DFT results

crystal & space group & case & functional & remark & result \\
\hline
hexagonal C2PtTi3 & P63/mmc & B_{C}, on 1 of 16 sublattice sites & DFT-PBEsol & - & average DOS within approximately ±0.4 eV of the Fermi level 0.543 states/eV per atom \\
tetragonal CoFe5Ni4 & P4/mmm & - & DFT-HSE06 & - & average DOS within approximately ±0.4 eV of the Fermi level 0.539 states/eV per atom; spin polarization around the Fermi energy -64.27 %; largest atomic spin magnetic moment 3.262 μ_B \\
trigonal As2Na2Th & P-3m1 & neutral V_{Na}, 45-atom host supercell, chemical potentials taken from the elemental phases & DFT-HSE06 & doubtful: it includes the strain energy of another functional's geometry & energy of formation 2.00 eV \\
Cu2CdIn2Se5 & Cm & (010) surface, 8.3 Å film & DFT-PBEsol & - & calculated energy band gap 0.58 eV \\
tetragonal Co5Ga4Mn & P4/mmm & - & MACE-MPA-0 (machine-learned potential) & - & formation energy -0.26 eV atom⁻¹ \\
orthorhombic CNb3Si & Cmcm & - & DFT-PBEsol & - & average DOS within approximately ±0.4 eV of the Fermi level 0.435 states/eV per atom \\
tetragonal Al5P2Sb3(100) surface & I-4m2 & 4.2 Å thin film & DFT-r2SCAN & - & calculated E_g (direct) 1.512 eV \\
ScCoPdAl & F-43m & neutral Co-on-Al antisite, 32-atom cell & DFT-r2SCAN & - & mean radial shift ⟨Δr⟩ of the defect's first neighbours (negative if inward) 0.010 Å; maximum host-atom displacement 0.033 Å \\
IrCo2Cu2Al5 & C2/m & (010) surface, 6.0 Å film & DFT-r2SCAN & - & ⟨d_NN⟩ 2.428 Å; geometric slab thickness excluding atomic radii 4.209 Å; shortest interatomic distance 2.356 Å \\
monoclinic PSc6Se2Te3 & C2/m & - & DFT-r2SCAN & - & lattice constant a 6.878 Å; b lattice parameter 11.93 Å; unit cell dimension c 7.002 Å \\
orthorhombic AsLu6S4 & Cmcm & - & DFT-HSE06 & - & calculated energy band gap 0.00 eV \\
hexagonal BeNaP & P63/mmc & neutral P_{Be}, 54-atom host supercell, chemical potentials taken from the elemental phases & DFT-PBEsol & doubtful & energy of formation 1.82 eV \\
monoclinic Ru6Ta5Zr & P2/m & - & DFT-HSE06 & - & average DOS within approximately ±0.4 eV of the Fermi level 0.467 states/eV per atom \\
rhombohedral AuBa2IO2 & R-3m & neutral V_{Au}, 24 atoms/cell & DFT-PBEsol & - & cell spin magnetic moment 1 μ_B; largest atomic spin magnetic moment 0.098 μ_B \\
LiScPb2O6 & R3 & neutral Li vacancy, 40-atom cell & DFT-r2SCAN & - & cell spin magnetic moment 1 μ_B; largest atomic spin magnetic moment 0.196 μ_B \\
NaAgC2 & P4/mmm & (110) surface, 15.8 Å film & PBEsol+D3 & - & E_vac − E_CBM 3.86 eV \\
Ca2Cu2AsSb & P-6m2 & (11-20) surface, 4.3 Å film & HSEsol & doubtful: this k-mesh is coarse for a metal & E_vac − E_CBM 2.83 eV \\
Ba11SrZn12Ga4 & P1 & - & DFT-r2SCAN & - & lattice constant a 6.185 Å; b lattice parameter 9.531 Å; unit cell dimension c 15.15 Å \\
rock-salt AsSn(110) surface & - & 12.1 Å thin film & DFT (LDA) & doubtful & average DOS within approximately ±0.2 eV of the Fermi level 0.430 states/eV per atom \\
triclinic C2Ge5PSi6Sn2 & P1 & small pair separation & DFT-PBEsol & - & average DOS within approximately ±0.4 eV of the Fermi level 0.177 states/eV per atom \\
cubic AgCr4Te8Zn & F-43m & - & HISS & - & largest atomic spin magnetic moment 3.472 μ_B \\
monoclinic Al2AsB4P3Sb2 & Cm & - & DFT-PBEsol & - & theoretical Vickers hardness (H_v, empirical model) 11.06 GPa; longitudinal acoustic velocity (polycrystalline average) 6.977 km/s; transverse wave speed c_T in a polycrystalline solid 4.199 km/s; Debye characteristic temperature from elastic data 538.3 K \\
RbRuF6 & R-3m & (11-20) surface, 7.8 Å film & DFT-PBEsol & - & E_vac − E_CBM 6.50 eV \\
monoclinic Mo4Ta4W3 & C2/m & - & MACE-MPA-0 (machine-learned potential) & - & formation energy -0.10 eV atom⁻¹ \\
IrRhZnSn & F-43m & (110) surface, 4.4 Å film & DFT-r2SCAN & - & workfunction 4.79 eV \\
NbVI6 & P-31m & neutral I interstitial, 24-atom cell, from the pure elements & rVV10 & doubtful & energy of formation 2.38 eV \\
hexagonal AgCo3Cu3 & P63mc & - & DFT-PBEsol & - & formation energy 0.20 eV atom⁻¹ \\
monoclinic CuIn2Pd8(100) surface & C2/m & 20.0 Å thin film & DFT-r2SCAN & - & workfunction 4.41 eV \\
hexagonal BCNa & P-6m2 & Ga_{B}, on 1 of 12 sublattice sites & DFT-r2SCAN & - & lattice constant a 2.859 Å; unit cell dimension c 4.202 Å; mean dopant-site bond length (CN = 3) 1.890 Å; per-atom volume change ΔV/V_0 4.782 % \\
orthorhombic As2La4STe & Imma & - & DFT (LDA) & - & average DOS within approximately ±0.4 eV of the Fermi level 0.350 states/eV per atom \\
TlInF3 & I4/mmm & (100) surface, 6.5 Å film & DFT-HSE06 & - & ⟨d_NN⟩ 2.227 Å; geometric slab thickness excluding atomic radii 4.582 Å; shortest interatomic distance 2.000 Å \\
orthorhombic Br3KPb & Cmcm & - & DFT-PBEsol & - & formation energy -1.38 eV atom⁻¹ \\